Computed values

Within r2SCAN+rVV10, the reaction Zn* + 2 Cl* + pyridine(g) → Zn vacancy + ZnCl2(py)(g) (py = pyridine) at a top Zn atom (originally bonded to 4 Cl) on (100) facet of δ-ZnCl$_{2}$ (1.82 nm² supercell) (remark: not checked against measurements) is found to have an overall reaction energy per removed atom of 1.38 eV.
A Ga atom (bonded to 5 O; 3.32 Å from the defect) at interstitial H (charge -1; as H on metal; nearest metals Ga at 1.6 Å, Zn at 2.5 Å, Zn at 2.8 Å, Ga at 3.1 Å and Ga at 3.2 Å) in amorphous InGaZnO$_{4}$ quenched at 270 K/ps was studied in DFT (r2SCAN) (remark: not checked against measurements; a learned potential made the glass; usually not the lowest form at this charge; without the cell's charged background, about 0.2 eV higher per unit of positive charge; with the core hole its sign may differ), where its Ga 1s BE shift (initial state only) vs. mean Ga BE of the defect-free film equals -0.07 eV and its Ga 1s BE shift (initial state only, same atom, defective minus pristine) equals -0.02 eV.
Within ωB97M-V//ωB97X-D3(BJ), gaseous SnH2Me2 (name: dihydridodimethyltin) is found to have a carbon 2p content of the orbital vacated by vertical electron removal of 69 %, a tin 5p content of the orbital vacated by vertical electron removal of 20 %, a hydrogen 1s content of the orbital vacated by vertical electron removal of 6 % and a r$_{rms}$ (ionized orbital, vertical ionization) of 1.9 Å.
Within r2SCAN+rVV10, N/F co-substituted anatase TiO$_{2}$ with 1 N and 1 F on the O sublattice per 8 f.u. (lowest in energy of the arrangements tried, cell shape and volume relaxed) (remark: this method missed its lab check; these methods wrongly put other TiO2 phases below rutile) is found to have a relative phase energy E − E(rutile) of 1.5 meV per formula unit.
Within DFT (PBEsol), Ti-substituted Cu(100) with 25% Ti in the first atomic layer (remark: the added element's arrangement is assumed) is found to have a d-band center position of Cu in the first atomic layer, with E$_{F}$ as zero of -2.67 eV and a d-band center position of Ti in the first atomic layer, with E$_{F}$ as zero of 0.42 eV.
Nitrogen-site carbon in aluminum nitride AlN (charge 0, spin 1/2, about Cs symmetry, nucleus: Al with 3 N at 1.87 to 1.89 Å and 1 C at 2.03 Å, 2.03 Å from the atom with the most spin) was studied in r2SCAN on HSE06 geometries (remark: the isotropic part lacks core polarization), where its isotropic ²⁷Al HFCC equals 50.1 MHz and its axial hyperfine coupling constant b of ²⁷Al with A∥ = a + 2b equals 16.4 MHz.
Within DFT-LDA, an AbA BcB-stacked WS$_{2}$ bilayer at 0° twist (compressed along the stacking direction at 4 GPa, stacking written bottom first, anions in caps) (remark: not checked against measurements) is found to have a valence band maximum with respect to the top-surface vacuum level of -5.263 eV and a vacuum-aligned CBM (top-side vacuum reference) of -4.223 eV.
the barium copper antimonide BaCu$_{2}$Sb$_{2}$ in #129 (r²SCAN geometry) was studied in r2SCAN + SOC, where its areal ballistic conductance for transport normal to the (001) plane equals 0.147 ×10¹⁵ S/m², its areal ballistic conductance for transport normal to the (100) plane equals 0.462 ×10¹⁵ S/m², its areal ballistic conductance for transport normal to the (110) plane equals 0.397 ×10¹⁵ S/m², its areal ballistic conductance for transport normal to the (101) plane equals 0.430 ×10¹⁵ S/m² and its areal ballistic conductance for transport normal to the (111) plane equals 0.385 ×10¹⁵ S/m².
The removal of one surface atom as H2O(g) on rearranged, fluorinated (110) surface of rutile TiO$_{2}$ with terminal and bridging fluorine, after adsorbing 1.7 molecules of HF per square nanometer (1.15 nm² supercell) was studied in HSE06//r2SCAN+rVV10 (remark: not checked against measurements; a rebuilt layer, which a real surface needn't reach; an upper bound; sensitive to the slab's thickness), where its removal energy at the easiest site found, with any ligands taken from the surface equals 1.52 eV.
Within r2SCAN+rVV10, the reaction O-AlMe2* + O → O-AlMe(CH2)* + OH (hydrogen abstraction by a radical; following O-H* + AlMe3 → O-AlMe2* + CH4; the grafted Al is bonded to one O and one OH of the surface) on silanol-terminated SiO$_{2}$(101) in the α-cristobalite structure, α$_{OH}$ = 4.9 OH/nm² (single silanols only) (1.63 nm² supercell) (remark: not checked against measurements) is found to have a surface reaction barrier from the adsorbed reactant, E$_{act}$ of 0.04 eV, a TS energy vs. separated reactants of -0.49 eV, a reverse activation energy from the adsorbed products of 0.24 eV and an overall activation energy, largest rise from any state to a later one, with desorption included of 0.42 eV.
Within r2SCAN ΔSCF on r2SCAN+rVV10 geometries, a surface Hf atom (bonded to 6 O, and to As of the adsorbate; 3.3 Å below the adsorbate-free surface's top heavy atom) beside intact adsorbed AsH3 on amorphous HfO2 with 6.7 OH per nm² (coverage 0.84 per nm²) (remark: its lab check passed, but had no case like this; one small patch, and a learned potential made the glass; its calibration, in a metal, may not carry over; less sure for a transition metal in a compound) is found to have a binding energy E$_{b}$ of the hafnium 4f7/2 level with respect to the vacuum level of the surface without adsorbates (calibrated to one measured line) of 20.77 eV.
Within HSE06 + Boltzmann transport with a constant mean free path, intermetallic RhGa$_{3}$ in #63 (at the r2SCAN equilibrium geometry, lattice constants ordered a < c < b) (remark: the same calculation in r2SCAN missed its lab check) is found to have a normal Hall coefficient at 295 K (low field along a, negative for n-type conduction) of 3.01 ×10⁻¹⁰ m³/C, a normal Hall coefficient at 295 K (low field along b, negative for n-type conduction) of 1.63 ×10⁻¹⁰ m³/C, a 295 K low-field ordinary Hall coefficient (B along c, electrons negative, holes positive) of 0.925 ×10⁻¹⁰ m³/C and an ordinary R$_{H}$ at 295 K (low-field limit, directional average, negative if electron-like) of 1.85 ×10⁻¹⁰ m³/C.
A Ga atom (bonded to 4 O; 1.91 Å from the defect) at an O vacancy (charge +2; the missing O was bonded to 3 Ga; nearest metals Ga at 1.9 Å, Ga at 2.0 Å, Ga at 2.1 Å, Ga at 2.7 Å and Ga at 2.9 Å) in Ga$_{2}$O$_{3}$ with an amorphous structure was studied in DFT (r2SCAN) (remark: such values missed their lab check; a learned potential made the glass; the sign means little, as η is near 1), where its ⁷¹Ga quadrupole coupling constant (C_Q) equals -14.0 MHz and its EFG asymmetry parameter η equals 0.97.
HfCp(NMe2)3 adsorbed on Si(111), with one H on each top Si atom (coverage 0.87 × 10¹⁴ cm⁻², molecular state) was studied in r2SCAN+rVV10, where its surface preparation energy (distortion to the adsorption geometry) equals 0.01 eV, its molecular deformation energy on adsorption equals 0.02 eV, its interaction term of the adsorption energy, with adsorbate and surface in their deformed geometries equals -0.56 eV and its nonlocal correlation contribution to the adsorption energy (dispersion) equals -0.49 eV.
Within transition-state theory with Eckart tunneling on PBE0-D3(BJ)//ωB97X-D3(BJ), the gas-phase addition MoOCl3 + CH3OH → Mo(CH3O)(OH)Cl3 (remark: not checked against measurements; may be far slower at low pressure) is found to have a log10(k$_{∞}$/cm³ molecule⁻¹ s⁻¹) at 100 °C of -22.4, a log10(k$_{∞}$/cm³ molecule⁻¹ s⁻¹) at 200 °C of -21.0, a log10(k$_{∞}$/cm³ molecule⁻¹ s⁻¹) at 300 °C of -20.0 and a log10(k$_{∞}$/cm³ molecule⁻¹ s⁻¹) at 400 °C of -19.2.
Pb-doped tetragonal (P42/nmc) Hf$_{0.5}$Zr$_{0.5}$O$_{2}$ with Pb on 6.25% of cation sites and compensating vacancies on 3.12% of O sites (0 GPa, Hf$_{15}$Zr$_{15}$Pb$_{2}$O$_{62}$ quasirandom supercell, single configuration) was studied in DFT (r2SCAN) (remark: not checked against measurements; the tetragonal cell is distorted, and is tetragonal only on average), where its minimum pseudocubic lattice parameter equals 5.128 Å, its b$_{pc}$ (a$_{pc}$ ≤ b$_{pc}$ ≤ c$_{pc}$) equals 5.138 Å and its pseudocubic long-axis length equals 5.196 Å.
Within PBE0-D3(BJ)//ωB97X-D3(BJ), the gas-phase dissociation Cl2 → Cl + Cl (parent molecule: chlorine) (remark: not checked against measurements) is found to have a bond strength (BDE, 0 K) of 2.49 eV.
An In atom (bonded to 5 O; 3.69 Å from the defect) at interstitial H (charge +1; as a hydroxyl; nearest metals Ga at 2.3 Å, Zn at 2.6 Å, Ga at 2.9 Å, In at 3.1 Å and Ga at 3.2 Å) in amorphous InGaZnO_x (In/Ga/Zn molar ratio 2/2/1) was studied in LAK on r2SCAN geometries (remark: such values missed their lab check, which had only other elements; a learned potential made the glass; includes a lasting rearrangement of the glass), where its ¹¹⁵In nuclear quadrupole coupling constant (C_Q) equals 245 MHz.
the aqueous cleavage of the Si-H bond of Si(SiH3)3-H (a cluster model of silicon) by water (helped by F⁻) (3 further explicit waters, etchant at 1 mol/L, associative path) was studied in ωB97M-V/SMD//B3LYP-D4 (remark: this method missed its lab check; the change with temperature is unreliable), where its ΔG‡ at 80 °C (maximum rise in G from the reactants or any prior minimum) equals 140.5 kJ/mol and its base-10 logarithm of the per-bond Eyring rate in s⁻¹ at 80 °C and an etchant concentration of 1 mol L⁻¹ equals -7.9.
An isolated [110] wire in vacuum, 0.76 nm in diameter, of intermetallic TiAl in #123 (indices of the four-atom cell, 8 atoms per repeat, as Al4Ti4, 300 K, current along the wire) was studied in PBEsol on rescaled r2SCAN geometries (remark: not checked against measurements), where its ballistic electrical conductance for a chemical potential shift of -0.2 eV equals 5.26 G₀, its ballistic electrical conductance for a chemical potential shift of -0.1 eV equals 5.25 G₀, its ballistic electrical conductance for a chemical potential shift of +0.1 eV equals 5.09 G₀ and its ballistic electrical conductance for a chemical potential shift of +0.2 eV equals 5.53 G₀.
A silicon antisite on the nitrogen site neighboring silicon-site boron in beta-Si$_{3}$N$_{4}$ (charge +2, C1 symmetry, local vibrational mode: the highest of 2, mainly a stretch of N-B) was studied in RPBE at r2SCAN's lattice, where its vibrational frequency in the harmonic approximation equals 1255 1/cm.
gaseous SiH(NMe2)2⁺ (singlet, cation of: bis(dimethylamido)hydridosilicon) was studied in ωB97X-D3(BJ), where its centre-to-ligand Si–H distance equals 1.466 Å, its centre-to-ligand Si–N distance equals 1.648 Å, its hydrogen–silicon–nitrogen angle equals 117 degrees and its θ_N-Si-N equals 126 degrees.
near-interfacial V_O in an amorphous HfO$_{2}$/InGa$_{3}$Zn$_{2}$O$_{8}$ bilayer, both layers amorphous (a-HfO$_{2}$ side, 0.9 Å from interface 2, local coordination 2 Hf + 1 Zn) was studied in TASK (remark: one site in one model; shallow levels aren't counted; a lower structure may be missing), where its stable charge state q at E$_{F}$ = E$_{V}$ (amorphous InGa$_{3}$Zn$_{2}$O$_{8}$) equals 2 e and its stable charge q with the Fermi energy at the amorphous InGa$_{3}$Zn$_{2}$O$_{8}$ conduction-band edge equals 0.00 e.
β-Ga$_{2}$O$_{3}$ (space group C2/m) doped with 1.6×10²¹ cm⁻³ I (2.78% substitution on the O sublattice) (periodic array of neutral dopants, site beside 3 Ga (1 of them tetrahedral), at the undoped r2SCAN lattice, no spin-orbit coupling) was studied in DFT (r2SCAN) (remark: the same calculation in HSE06 missed its lab check; forms that distort the whole host were lower), where its Burstein–Moss shift ΔE$_{BM}$ (undoped host, rigid bands, same electron concentration) equals 1.370 eV, its optical effective mass of the undoped host in the rigid-band approximation at the same electron concentration equals 0.485 mₑ and its unscreened Drude plasma frequency of the pure host with equivalent rigid-band electron doping equals 2.12 eV.